First-principles data

Formula  Symmetry  Functional  θ_CW [K]
orthorhombic Rb₂MnSiSe₄  Fddd, orthorhombic  r2SCAN+rVV10  -48
monoclinic Rb₃Cd₂CrCl₉  C2/m, monoclinic  r2SCAN+U+rVV10  17
monoclinic Rb₂WBr₆  C2/m, monoclinic  r2SCAN+U+rVV10  -9.2